DFT results

Cd2FeNpO6 (P-1, no. 2) / r²SCAN+U / number of electrons in occupied 4d states per Cd atom: 9.9 / barycentre of the filled part of the Cd 4d band referenced to the valence band edge E_v: -8.38 eV / number of electrons in occupied 3d states per Fe atom: 6.1 / barycentre of the filled part of the Fe 3d band referenced to the valence band edge E_v: -3.51 eV / number of electrons in occupied 6d states per Np atom: 1.8 / barycentre of the filled part of the Np 6d band referenced to the valence band edge E_v: -5.12 eV
BaPd4Sn2 (I4/mcm, no. 140) / r2SCAN / number of electrons in occupied 5p states per Ba atom: 6.0 / occupied Ba 5p band center relative to the Fermi level: -13.66 eV / number of electrons in occupied 4d states per Pd atom: 9.4 / occupied Pd 4d band center relative to the Fermi level: -2.93 eV / number of electrons in occupied 5s states per Sn atom: 1.5 / occupied Sn 5s band center relative to the Fermi level: -7.67 eV
CaIrAs (Cmcm, no. 63) / r2SCAN / number of electrons in occupied 5d states per Ir atom: 8.2 / occupied Ir 5d band center relative to the Fermi level: -2.91 eV / number of electrons in occupied 4s states per As atom: 1.7 / occupied As 4s band center relative to the Fermi level: -12.13 eV / number of electrons in occupied 4p states per As atom: 4.0 / occupied As 4p band center relative to the Fermi level: -4.27 eV
PdInSn2 (P2_1/m, no. 11) / r2SCAN / number of electrons in occupied 5s states per Sn atom: 1.5 / occupied Sn 5s band center relative to the Fermi level: -7.01 eV / number of electrons in occupied 5p states per Sn atom: 2.4 / occupied Sn 5p band center relative to the Fermi level: -3.64 eV
WRu5 (Amm2, no. 38) / r2SCAN / number of electrons in occupied 5d states per W atom: 4.8 / occupied W 5d band center relative to the Fermi level: -3.01 eV / number of electrons in occupied 4d states per Ru atom: 7.2 / occupied Ru 4d band center relative to the Fermi level: -3.08 eV
NaTl4Cl5 (C2/m, no. 12) / r²SCAN+rVV10 / number of electrons in occupied 6s states per Tl atom: 1.9 / barycentre of the filled part of the Tl 6s band referenced to the valence band edge E_v: -3.35 eV / number of electrons in occupied 6p states per Tl atom: 0.8 / number of electrons in occupied 3p states per Cl atom: 5.5 / barycentre of the filled part of the Cl 3p band referenced to the valence band edge E_v: -1.98 eV
La3Ru2Zn (P4/mmm, no. 123) / r2SCAN / number of electrons in occupied 5d states per La atom: 2.3 / occupied La 5d band center relative to the Fermi level: -2.04 eV / number of electrons in occupied 4f states per La atom: 0.2 / occupied La 4f band center relative to the Fermi level: -1.43 eV / number of electrons in occupied 4d states per Ru atom: 7.4 / occupied Ru 4d band center relative to the Fermi level: -1.68 eV
YWN2 (Pnma) / r2SCAN / number of electrons in occupied 4d states per Y atom: 1.6 / occupied Y 4d band center relative to the Fermi level: -3.84 eV / number of electrons in occupied 5d states per W atom: 4.2 / occupied W 5d band center relative to the Fermi level: -3.69 eV / number of electrons in occupied 2p states per N atom: 4.1 / occupied N 2p band center relative to the Fermi level: -4.29 eV
Sr2SbAs2 (P4/mbm, no. 127) / r²SCAN+rVV10 / number of electrons in occupied 5s states per Sb atom: 1.8 / occupied Sb 5s band center relative to the Fermi level: -8.85 eV / number of electrons in occupied 5p states per Sb atom: 3.3 / occupied Sb 5p band center relative to the Fermi level: -2.58 eV / number of electrons in occupied 4s states per As atom: 1.8 / occupied As 4s band center relative to the Fermi level: -9.96 eV
NpB2 (P6/mmm, no. 191) / r2SCAN / number of electrons in occupied 6d states per Np atom: 2.5 / occupied Np 6d band center relative to the Fermi level: -3.36 eV / number of electrons in occupied 5f states per Np atom: 3.9 / occupied Np 5f band center relative to the Fermi level: -1.02 eV / number of electrons in occupied 2p states per B atom: 2.2 / occupied B 2p band center relative to the Fermi level: -3.48 eV
MgZnRhO4 (Imma, no. 74) / r2SCAN / number of electrons in occupied 3d states per Zn atom: 9.9 / occupied Zn 3d band center relative to the Fermi level: -5.36 eV / number of electrons in occupied 4d states per Rh atom: 7.0 / occupied Rh 4d band center relative to the Fermi level: -3.40 eV / number of electrons in occupied 2p states per O atom: 5.1 / occupied O 2p band center relative to the Fermi level: -3.84 eV
Mg2Pd4BiSb (R-3m) / r2SCAN / number of electrons in occupied 4d states per Pd atom: 9.5 / occupied Pd 4d band center relative to the Fermi level: -3.21 eV / number of electrons in occupied 6s states per Bi atom: 1.8 / occupied Bi 6s band center relative to the Fermi level: -11.33 eV / number of electrons in occupied 6p states per Bi atom: 3.7 / occupied Bi 6p band center relative to the Fermi level: -3.87 eV
C7H7NO2 (P21) / r²SCAN+rVV10 / number of electrons in occupied 2p states per C atom: 2.7 / barycentre of the filled part of the C 2p band referenced to the valence band edge E_v: -4.39 eV / number of electrons in occupied 1s states per H atom: 0.7 / barycentre of the filled part of the H 1s band referenced to the valence band edge E_v: -5.02 eV / number of electrons in occupied 2p states per O atom: 4.7 / barycentre of the filled part of the O 2p band referenced to the valence band edge E_v: -3.08 eV
Sc3InS6 (R3) / r2SCAN / number of electrons in occupied 3d states per Sc atom: 1.5 / number of electrons in occupied 5s states per In atom: 0.9 / barycentre of the filled part of the In 5s band referenced to the valence band edge E_v: -6.23 eV / number of electrons in occupied 5p states per In atom: 1.5 / number of electrons in occupied 3p states per S atom: 4.8 / barycentre of the filled part of the S 3p band referenced to the valence band edge E_v: -2.00 eV
Na4EuGe2Te6 (C2, no. 5) / r²SCAN+rVV10 / number of electrons in occupied 5d states per Eu atom: 1.4 / number of electrons in occupied 4f states per Eu atom: 6.9 / barycentre of the filled part of the Eu 4f band referenced to the valence band edge E_v: -0.04 eV / number of electrons in occupied 4s states per Ge atom: 1.4 / barycentre of the filled part of the Ge 4s band referenced to the valence band edge E_v: -10.04 eV / number of electrons in occupied 4p states per Ge atom: 2.5
CrSn2F6 (P-1, no. 2) / r²SCAN+U+rVV10 / number of electrons in occupied 3d states per Cr atom: 4.3 / barycentre of the filled part of the Cr 3d band referenced to the valence band edge E_v: -0.93 eV / number of electrons in occupied 5s states per Sn atom: 1.7 / barycentre of the filled part of the Sn 5s band referenced to the valence band edge E_v: -3.70 eV / number of electrons in occupied 5p states per Sn atom: 0.8 / barycentre of the filled part of the Sn 5p band referenced to the valence band edge E_v: -4.38 eV
LaCo2In (Pmma) / r2SCAN / number of electrons in occupied 5d states per La atom: 2.4 / occupied La 5d band center relative to the Fermi level: -2.30 eV / number of electrons in occupied 4f states per La atom: 0.2 / occupied La 4f band center relative to the Fermi level: -1.57 eV / number of electrons in occupied 3d states per Co atom: 7.7 / occupied Co 3d band center relative to the Fermi level: -2.70 eV
C14H18Ag2I4N2 (P-1, no. 2) / r²SCAN+rVV10 / number of electrons in occupied 1s states per H atom: 0.7 / barycentre of the filled part of the H 1s band referenced to the valence band edge E_v: -6.54 eV / number of electrons in occupied 5p states per I atom: 5.6 / barycentre of the filled part of the I 5p band referenced to the valence band edge E_v: -1.35 eV
Y4ZrPd15 (P4/mmm, no. 123) / r2SCAN / number of electrons in occupied 4d states per Y atom: 2.0 / occupied Y 4d band center relative to the Fermi level: -2.80 eV / number of electrons in occupied 4d states per Zr atom: 2.7 / occupied Zr 4d band center relative to the Fermi level: -3.09 eV / number of electrons in occupied 4d states per Pd atom: 9.3 / occupied Pd 4d band center relative to the Fermi level: -2.70 eV
BaSrTe4 (P4/nbm, no. 125) / r²SCAN+rVV10 / number of electrons in occupied 5p states per Ba atom: 6.0 / barycentre of the filled part of the Ba 5p band referenced to the valence band edge E_v: -13.74 eV / number of electrons in occupied 5s states per Te atom: 1.9 / barycentre of the filled part of the Te 5s band referenced to the valence band edge E_v: -11.16 eV / number of electrons in occupied 5p states per Te atom: 4.7 / barycentre of the filled part of the Te 5p band referenced to the valence band edge E_v: -2.69 eV
Cd5TeS4 (R3m, no. 160) / r²SCAN+rVV10 / number of electrons in occupied 3p states per S atom: 5.2 / barycentre of the filled part of the S 3p band referenced to the valence band edge E_v: -3.32 eV
C8H2Cu2N12O (C2/c, no. 15) / r²SCAN+rVV10 / number of electrons in occupied 3d states per Cu atom: 9.2 / barycentre of the filled part of the Cu 3d band referenced to the valence band edge E_v: -2.62 eV / number of electrons in occupied 2p states per C atom: 1.8 / barycentre of the filled part of the C 2p band referenced to the valence band edge E_v: -4.82 eV / number of electrons in occupied 2p states per O atom: 5.0 / barycentre of the filled part of the O 2p band referenced to the valence band edge E_v: -4.95 eV
Rb2In2B2P4O16(OH)2 (P-1) / r2SCAN / number of electrons in occupied 2p states per O atom: 5.0 / barycentre of the filled part of the O 2p band referenced to the valence band edge E_v: -2.74 eV
V3AlH3 (Pm-3n) / r2SCAN / number of electrons in occupied 3d states per V atom: 4.1 / occupied V 3d band center relative to the Fermi level: -2.22 eV / number of electrons in occupied 3p states per Al atom: 2.4 / occupied Al 3p band center relative to the Fermi level: -3.01 eV / number of electrons in occupied 1s states per H atom: 1.1 / occupied H 1s band center relative to the Fermi level: -7.49 eV
Ag2AuAsS4 (I-4, no. 82) / r2SCAN / number of electrons in occupied 4d states per Ag atom: 9.8 / barycentre of the filled part of the Ag 4d band referenced to the valence band edge E_v: -3.40 eV / number of electrons in occupied 5d states per Au atom: 9.7 / barycentre of the filled part of the Au 5d band referenced to the valence band edge E_v: -3.26 eV / number of electrons in occupied 4s states per As atom: 1.5 / barycentre of the filled part of the As 4s band referenced to the valence band edge E_v: -13.35 eV
La2FeGa10 (I4/mmm, no. 139) / r2SCAN / number of electrons in occupied 5d states per La atom: 2.1 / occupied La 5d band center relative to the Fermi level: -2.86 eV / number of electrons in occupied 4f states per La atom: 0.2 / occupied La 4f band center relative to the Fermi level: -1.47 eV / number of electrons in occupied 3d states per Fe atom: 6.7 / occupied Fe 3d band center relative to the Fermi level: -2.61 eV
MoRh2Cu (Pmmn, no. 59) / r2SCAN / number of electrons in occupied 4d states per Mo atom: 5.1 / occupied Mo 4d band center relative to the Fermi level: -3.20 eV / number of electrons in occupied 4d states per Rh atom: 8.2 / occupied Rh 4d band center relative to the Fermi level: -3.14 eV / number of electrons in occupied 3d states per Cu atom: 9.6 / occupied Cu 3d band center relative to the Fermi level: -3.26 eV
TlUSe3 (C2/m, no. 12) / r²SCAN+rVV10 / number of electrons in occupied 4p states per Se atom: 4.3 / barycentre of the filled part of the Se 4p band referenced to the valence band edge E_v: -2.18 eV
ScHf4S8 (R-3m, no. 166) / r2SCAN / number of electrons in occupied 3d states per Sc atom: 1.8 / number of electrons in occupied 5d states per Hf atom: 2.8 / number of electrons in occupied 3p states per S atom: 4.6 / occupied S 3p band center relative to the Fermi level: -4.51 eV
Nb2PdSn (P2_1/m, no. 11) / r2SCAN / number of electrons in occupied 5p states per Sn atom: 2.7 / occupied Sn 5p band center relative to the Fermi level: -3.56 eV
SrMg2Sn4 (C2/c, no. 15) / r2SCAN / number of electrons in occupied 5s states per Sn atom: 1.6 / occupied Sn 5s band center relative to the Fermi level: -7.36 eV / number of electrons in occupied 5p states per Sn atom: 3.2 / occupied Sn 5p band center relative to the Fermi level: -2.80 eV
Sr2TaN3 (Cmc2_1, no. 36) / r2SCAN / number of electrons in occupied 5d states per Ta atom: 3.0 / barycentre of the filled part of the Ta 5d band referenced to the valence band edge E_v: -2.67 eV / number of electrons in occupied 2p states per N atom: 4.4 / barycentre of the filled part of the N 2p band referenced to the valence band edge E_v: -1.62 eV